DFT results

Sc9InAl2 (P4/mmm)
functional: r²SCAN
principal EFG component V<sub>zz</sub> at the In site: 1.25 ×10²¹ V/m²
asymmetry parameter of the electric field gradient at In: 0.00
In quadrupolar coupling constant C<sub>Q</sub> (absolute value): 23.3 MHz
highest NQR transition frequency for In: 3.88 MHz
principal EFG component V<sub>zz</sub> at the Al site: -0.13 ×10²¹ V/m²
asymmetry parameter of the electric field gradient at Al: 0.00

Mn<sub>3</sub>Ni<sub>12</sub>Si (P4/mmm, #123)
functional: r²SCAN
principal EFG component V<sub>zz</sub> at the Si site: -0.15 ×10²¹ V/m²
asymmetry parameter of the electric field gradient at Si: 0.00

BaIrBi<sub>2</sub> (Cmcm, #63)
functional: r²SCAN+rVV10
principal EFG component V<sub>zz</sub> at the Ba site: -2.38 ×10²¹ V/m²
asymmetry parameter of the electric field gradient at Ba: 1
Ba quadrupolar coupling constant C<sub>Q</sub> (absolute value): 13.6 MHz
highest NQR transition frequency for Ba: 7.82 MHz

ordered In<sub>0.25</sub>Al<sub>0.75</sub>P (P-43m, #215)
functional: r²SCAN
principal EFG component V<sub>zz</sub> at the In site: 0.00 ×10²¹ V/m²
principal EFG component V<sub>zz</sub> at the Al site: -0.66 ×10²¹ V/m²
asymmetry parameter of the electric field gradient at Al: 0.00
Al quadrupolar coupling constant C<sub>Q</sub> (absolute value): 2.35 MHz
highest NQR transition frequency for Al: 0.705 MHz
principal EFG component V<sub>zz</sub> at the P site: 1.16 ×10²¹ V/m²

Sr<sub>2</sub>Zn<sub>3</sub>AlSn<sub>4</sub> (P-4m2, #115)
functional: r²SCAN
principal EFG component V<sub>zz</sub> at the Sr site: 1.29 ×10²¹ V/m²
asymmetry parameter of the electric field gradient at Sr: 0.17
Sr quadrupolar coupling constant C<sub>Q</sub> (absolute value): 9.53 MHz
highest NQR transition frequency for Sr: 1.59 MHz
principal EFG component V<sub>zz</sub> at the Al site: -1.42 ×10²¹ V/m²
asymmetry parameter of the electric field gradient at Al: 0.00

BaMg<sub>4</sub>In (Cmcm, #63)
functional: r²SCAN
principal EFG component V<sub>zz</sub> at the Ba site: 5.64 ×10²¹ V/m²
asymmetry parameter of the electric field gradient at Ba: 0.59
Ba quadrupolar coupling constant C<sub>Q</sub> (absolute value): 32.2 MHz
highest NQR transition frequency for Ba: 17.0 MHz
principal EFG component V<sub>zz</sub> at the In site: 3.46 ×10²¹ V/m²
asymmetry parameter of the electric field gradient at In: 0.35

GeV<sub>4</sub>Te<sub>8</sub> (F-43m, #216)
functional: r²SCAN+rVV10
principal EFG component V<sub>zz</sub> at the Ge site: 0.00 ×10²¹ V/m²
principal EFG component V<sub>zz</sub> at the V site: 0.87 ×10²¹ V/m²
asymmetry parameter of the electric field gradient at V: 0.00
V quadrupolar coupling constant C<sub>Q</sub> (absolute value): 1.09 MHz
highest NQR transition frequency for V: 0.233 MHz

NaSn<sub>2</sub>As<sub>2</sub> (R-3m, #166)
functional: r²SCAN+rVV10
principal EFG component V<sub>zz</sub> at the Na site: -0.06 ×10²¹ V/m²
asymmetry parameter of the electric field gradient at Na: 0.00
Na quadrupolar coupling constant C<sub>Q</sub> (absolute value): 0.158 MHz
highest NQR transition frequency for Na: 0.079 MHz
principal EFG component V<sub>zz</sub> at the Sn site: -4.61 ×10²¹ V/m²
asymmetry parameter of the electric field gradient at Sn: 0.00

Cs<sub>3</sub>HfF<sub>7</sub> (Cm, #8)
functional: r²SCAN
principal EFG component V<sub>zz</sub> at the Hf site: 9.48 ×10²¹ V/m²
asymmetry parameter of the electric field gradient at Hf: 0.19
Hf quadrupolar coupling constant C<sub>Q</sub> (absolute value): 772 MHz
highest NQR transition frequency for Hf: 165 MHz

NaLi<sub>2</sub>RuH<sub>5</sub> (Immm, #71)
functional: r²SCAN
principal EFG component V<sub>zz</sub> at the Na site: 1.99 ×10²¹ V/m²
asymmetry parameter of the electric field gradient at Na: 0.41
Na quadrupolar coupling constant C<sub>Q</sub> (absolute value): 4.99 MHz
highest NQR transition frequency for Na: 2.57 MHz
principal EFG component V<sub>zz</sub> at the Li site: 0.075 ×10²¹ V/m²
asymmetry parameter of the electric field gradient at Li: 0.24

Ti5Pd4In (Pmmm)
functional: r²SCAN
principal EFG component V<sub>zz</sub> at the In site: -8.71 ×10²¹ V/m²
asymmetry parameter of the electric field gradient at In: 0.11
In quadrupolar coupling constant C<sub>Q</sub> (absolute value): 163 MHz
highest NQR transition frequency for In: 27.1 MHz

defect chalcopyrite CdAl2Se4 (I-4)
functional: r²SCAN+rVV10
principal EFG component V<sub>zz</sub> at the Cd site: 2.90 ×10²¹ V/m²
asymmetry parameter of the electric field gradient at Cd: 0.00
principal EFG component V<sub>zz</sub> at the Se site: -13.1 ×10²¹ V/m²
asymmetry parameter of the electric field gradient at Se: 0.41